Simulation summary

- Pd2AuBi (Fm-3m), (1 1 0) surface, 4.6 Å film: HSE06 hybrid DFT (remark: doubtful) density of states within about 0.2 eV of the Fermi level 0.482 states/eV per atom